DFT results

NbZrTa2N4 in Pmm2 was studied in MACE-MPA-0 (machine-learned potential) (remark: without LO-TO splitting), where its highest zone-center phonon frequency equals 626 cm-1.

Within SevenNet-0 (machine-learned potential), YRhF6 in R-3, No. 148 (remark: without LO-TO splitting) is found to have a highest zone-center phonon frequency of 536 cm-1.

Within r2SCAN, CaYIr4 in F-43m (+1% biaxial strain in the (001) plane) (remark: without LO-TO splitting) is found to have a highest zone-center phonon frequency of 228 cm-1.

BaSr3Ni4Si4 in I4mm, No. 107 (biaxial ε_∥ = +1.5%, (100) plane) was studied in PBEsol (remark: without LO-TO splitting), where its highest zone-center phonon frequency equals 358 cm-1.

Hg4S2SeTe in Cm, No. 8 was studied in PET-OMAD-S (machine-learned potential) (remark: without LO-TO splitting), where its highest zone-center phonon frequency equals 204 cm-1.

Rb2LiIrCl6 in I4/m was studied in r2SCAN (remark: doubtful; without LO-TO splitting), where its highest zone-center phonon frequency equals 334 cm-1.

Within r2SCAN, L12 Pd3Ag (remark: without LO-TO splitting) is found to have a highest zone-center phonon frequency of 208 cm-1.

Within PET-OMat-S (machine-learned potential), V2SiMoC4 in P3m1 (remark: without LO-TO splitting) is found to have a highest zone-center phonon frequency of 742 cm-1.

Within PBEsol, HfTaGaC in P-3m1, No. 164 (biaxial ε_∥ = -0.5%, (11-20) plane) (remark: without LO-TO splitting) is found to have a highest zone-center phonon frequency of 672 cm-1.

Within HSE06+D3, BrCl in Cmcm (remark: without LO-TO splitting) is found to have a highest zone-center phonon frequency of 298 cm-1.

Within PBEsol, Pd2Ni4ZnCd5 in I4/mmm (at 6 GPa) (remark: without LO-TO splitting) is found to have a highest zone-center phonon frequency of 254 cm-1.

Within r2SCAN+D3(BJ), SiSTe in R-3m (+1.5% biaxial strain in the (0001) plane, other dimensions held) (remark: without LO-TO splitting) is found to have a highest zone-center phonon frequency of 425 cm-1.

Within vdW-DF3-opt1, Ba2ZnSeO6 in Fm-3m, No. 225 (biaxial ε_∥ = +1.2%, (001) plane) (remark: without LO-TO splitting) is found to have a highest zone-center phonon frequency of 590 cm-1.

Ga5N4As in Imm2, No. 44 was studied in PBEsol (remark: without LO-TO splitting), where its highest zone-center phonon frequency equals 632 cm-1.

Al6PAs4Sb in Pmm2, No. 25 was studied in PBEsol (remark: without LO-TO splitting), where its highest zone-center phonon frequency equals 416 cm-1.

Within r2SCAN+D4, Ba2HgO2Br2 in C2/m, No. 12 (uniaxially strained by +2.4% along [001], zero transverse strain) (remark: without LO-TO splitting) is found to have a highest zone-center phonon frequency of 582 cm-1.

Within r2SCAN, Ba2CuNiO4 in C2/m, No. 12 (biaxial ε_∥ = -3%, (001) plane) (remark: without LO-TO splitting) is found to have a highest zone-center phonon frequency of 590 cm-1.

Within PET-OMat-S (machine-learned potential), Sr2In2PAs in P-6m2, No. 187 (remark: without LO-TO splitting) is found to have a highest zone-center phonon frequency of 186 cm-1.

MgLaGa2 in P4/mmm, No. 123 was studied in optPBE-vdW (remark: without LO-TO splitting), where its highest zone-center phonon frequency equals 204 cm-1.

Within PET-OMat-S (machine-learned potential), CsZn4BiAs2 in P4/mmm, No. 123 (uniaxial strain ε = -1% along [001]) (remark: without LO-TO splitting) is found to have a highest zone-center phonon frequency of 203 cm-1.

HfTi2S4Se2 in P-3m1, No. 164 was studied in r2SCAN+D3(BJ) (remark: without LO-TO splitting), where its highest zone-center phonon frequency equals 358 cm-1.

RbKMgH4 in I4mm, No. 107 was studied in r2SCAN (remark: without LO-TO splitting), where its highest zone-center phonon frequency equals 1105 cm-1.

TiNbSiC in P-3m1, No. 164 was studied in PBEsol (remark: without LO-TO splitting), where its highest zone-center phonon frequency equals 652 cm-1.

Ti4PN2S in P-6m2, No. 187 was studied in PBEsol (remark: without LO-TO splitting), where its highest zone-center phonon frequency equals 578 cm-1.